Simulation summary

Formula  Symmetry  Theory  Result
Cr4SnGeC2  P-6m2  DFT (r2SCAN)  density 6.85 g/cm³
La2Ni3PdGa2  P3m1  DFT (r2SCAN)  volume 19 Å³/atom
Y$_{3}$Rh$_{7}$As$_{4}$  C2/m, monoclinic  DFT (r2SCAN)  absorption of a small sphere in water (400 to 700 nm) 15 μm²/μm³; absorption of a small sphere in water (700 to 1350 nm) 4.8 μm²/μm³
ordered AuIn$_{0.8}$Al$_{0.2}$  P1, triclinic  DFT (r2SCAN)  energy of formation -0.2 eV/atom
Li2BeSiO4  C2221  DFT (r2SCAN)  mean Bader basin volume (Li) 3.0 Å³; mean Bader basin volume (Be) 1.4 Å³; mean Bader basin volume (Si) 2.8 Å³; mean Bader basin volume (O) 15.5 Å³
Ba$_{2}$AuGa$_{2}$  C2/c, monoclinic  DFT (r2SCAN)  plasma frequency 2.32 eV; rms Fermi velocity 3.64 ×10⁵ m/s; resistivity times mean free path 35.2 ×10⁻¹⁶ Ω m²; lowest plasma frequency 1.92 eV; highest plasma frequency 2.83 eV; resistivity times mean free path along best axis 25.8 ×10⁻¹⁶ Ω m²
CsRbGeSe$_{3}$  C2/m, monoclinic  r2SCAN+rVV10  energy above hull 0.0 meV/atom; cohesive energy 3.35 eV/atom; density 4.15 g/cm³
Rb$_{2}$CeMnO$_{4}$  P2/m, monoclinic  r2SCAN+U  electron mass (along b) 10 m_e